Calculations on HgBe4I10 (C2/m) with DFT-r2SCAN yield a K_0 of 5 GPa.

With DFT-r2SCAN, we obtain for YMnGa (Imma) a G of 51 GPa and a Young's modulus E of 123 GPa.